With PBE+D3(BJ), we obtain for a nanosheet of MoSSe (space group No. 8) (1L) an electron affinity χ of 3.96 eV.

Calculations on the (11-20) surface plane of rhombohedral AlBiO3 (10.8 Å slab) with PBE yield a valence band maximum below the vacuum level of 5.72 eV.

Calculations on a substitutional C impurity at the N site (CN) (site 3 of 16) in ordered Si2.25Ge0.75N4 (space group No. 1) (1-in-16 replacement) with LDA yield a substitution energy of 4.20 eV.

With PBEsol, we obtain for BN (space group No. 216) a computed energy band gap of 4.28 eV. Experimentally, it has a band gap of 6.4 eV (zincblende, 300 K).